Computed values

MgZnO2 (P3m1), +1.5% biaxial strain in the (0001) plane; optB88-vdW; lowest Γ-point phonon frequency excluding acoustic modes (imaginary reported as negative) 146.0 1/cm
NiAs-type scandium monotelluride, +3% equibiaxial strain in (0001); DFT (PBEsol); lowest Γ-point phonon frequency excluding acoustic modes (imaginary reported as negative) 119.1 1/cm
Ge2 Hf1 O6 Zr1 (#25); SevenNet-0 (machine-learned potential); lowest Γ-point phonon frequency excluding acoustic modes (imaginary reported as negative) -263.1 1/cm
gamma-trisilicon tetranitride (#227); DFT (PBE); lowest Γ-point phonon frequency excluding acoustic modes (imaginary reported as negative) 304.6 1/cm; average high-frequency dielectric constant 5.292 [experiment: Si3N4 (amorphous): electronic permittivity = 4.2]
chalcopyrite zinc germanium diarsenide (#122), uniaxially strained by -1% along [001]; DFT (PBE); lowest Γ-point phonon frequency excluding acoustic modes (imaginary reported as negative) 65.81 1/cm
SnS, sheet; PET-OMat-S (machine-learned potential); lowest Γ-point phonon frequency excluding acoustic modes (imaginary reported as negative) 56.83 1/cm
Cd1 Na1 Sb1 (#62), +0.8% equibiaxial strain in (001); MACE-MPA-0 (machine-learned potential); lowest Γ-point phonon frequency excluding acoustic modes (imaginary reported as negative) 37.82 1/cm
N3 Sc2 Y1 (#71); MACE-MPA-0 (machine-learned potential); lowest Γ-point phonon frequency excluding acoustic modes (imaginary reported as negative) 178.1 1/cm